DFT results

SCAN run on NaSr2Pb2B3N6 (Fmmm) (remark: doubtful: it includes the strain energy of another functional's geometry) finished: ΔH_f = -0.8 eV/atom
hybrid DFT (HSE06) run on Y5RhAu4 (#123) (remark: doubtful: it includes the strain energy of another functional's geometry) finished: ΔH_f = -0.9 eV/atom
DFT (r2SCAN) run on CsRbSrSe2O8 (R3m) finished: ΔH_f = -1.7 eV/atom
MACE-MPA-0 (machine-learned potential) run on Fe3Sn (#225) finished: ΔH_f = 0.1 eV/atom
SevenNet-0+D3(BJ) (machine-learned potential) run on BaCaF2 (#166) (remark: doubtful: it relaxed to a cell whose proportions differ from the given one's by over 8%) finished: ΔH_f = -2.9 eV/atom
DFT (PBEsol) run on La3PdPtGe4 (#8) finished: ΔH_f = -1.0 eV/atom
SevenNet-l3i5 (machine-learned potential) run on BaSn2O3 (#74) (remark: doubtful: it relaxed to a cell whose proportions differ from the given one's by over 8%) finished: ΔH_f = -1.8 eV/atom
DFT (PBEsol) run on Ni2BiSbAsP (#4) finished: ΔH_f = -0.2 eV/atom
DFT (PBEsol) run on Sc2LiAlGa (#26) finished: ΔH_f = -0.4 eV/atom
MS0 run on HfNb2Sb (#63) finished: ΔH_f = -0.3 eV/atom
vdW-DF2 run on HgPtCl6 (C2/m) (remark: doubtful: it includes the strain energy of another functional's geometry) finished: ΔH_f = -0.6 eV/atom
hybrid DFT (HSE06) run on Y2Cr3Al (#166) (remark: doubtful: it includes the strain energy of another functional's geometry) finished: ΔH_f = 0.8 eV/atom
DFT (LDA) run on LuScTa2O8 (P2) (remark: doubtful: it includes the strain energy of another functional's geometry) finished: ΔH_f = -3.6 eV/atom
DFT (r2SCAN) run on Ir2Pt (#63) finished: ΔH_f = 0.1 eV/atom
DFT (PBEsol) run on ScPdIn2 (#12) (remark: doubtful: it relaxed to a cell whose proportions differ from the given one's by over 8%) finished: ΔH_f = -0.6 eV/atom
hybrid DFT (HSE06) run on Ga2BiSbO8 (#65) (remark: doubtful: it includes the strain energy of another functional's geometry) finished: ΔH_f = -1.4 eV/atom
hybrid DFT (HSE06) run on SrCaAg (C2/m) (remark: doubtful: it includes the strain energy of another functional's geometry) finished: ΔH_f = -0.2 eV/atom
DFT (PBEsol) run on AlSiS3 (P-31m) finished: ΔH_f = -0.8 eV/atom
DFT (r2SCAN) run on Heusler Rh2CuSn (#225) finished: ΔH_f = -0.4 eV/atom
DFT (r2SCAN) run on Cu4Cd2HfSnS8 (#38) finished: ΔH_f = -0.7 eV/atom
mBEEF run on Hf3Ti2S4Se6 (Cm) (remark: doubtful: it includes the strain energy of another functional's geometry) finished: ΔH_f = -1.4 eV/atom
DFT (PBEsol) run on Mn3ReO6 (#14) (remark: not the ground state; doubtful) finished: ΔH_f = -1.4 eV/atom
SOGGA run on YRu2GeC (Cmcm) finished: ΔH_f = -0.5 eV/atom
BEEF-vdW run on Ta7V6 (#166) (remark: doubtful: it includes the strain energy of another functional's geometry) finished: ΔH_f = 0.0 eV/atom
DFT (r2SCAN) run on Ti2WCo3Al3 (#38) finished: ΔH_f = -0.2 eV/atom
hybrid DFT (HSE06) run on Ir5Co9 (#156) (remark: doubtful) finished: ΔH_f = -0.1 eV/atom
MACE-MPA-0 (machine-learned potential) run on Sn3PbHgSe5 (#8) finished: ΔH_f = -0.4 eV/atom
DFT (r2SCAN) run on Mg4Au3Ga (P4/mmm) finished: ΔH_f = -0.5 eV/atom
DFT (PBEsol) run on InB3P2As2 (#38) finished: ΔH_f = 0.2 eV/atom
DFT (r2SCAN) run on Ag3Cu (P63/mmc) finished: ΔH_f = 0.1 eV/atom
PET-OMat-S (machine-learned potential) run on MnFeAl (I4mm) finished: ΔH_f = -0.2 eV/atom
r²SCAN+rVV10 run on MoVSeTe3 (C2/m), sheet, 1 layer (remark: doubtful: it includes the strain energy of another functional's geometry) finished: ΔH_f = -0.3 eV/atom